DFT results

Task: estimate the DFT-r2SCAN result for the Cd3HgS2Se2(11-20) surface (space group R3m, rhombohedral) (6.3 Å thick film).
Answer: surface energy 0.4 J/m2

Q: What does BEEF-vdW give for the (11-20) surface of Ba2PtSi (space group R3m) (6.5 Å film) (remark: doubtful: it includes the strain energy of another functional's geometry)?
A: The surface energy is 0.5 J/m2.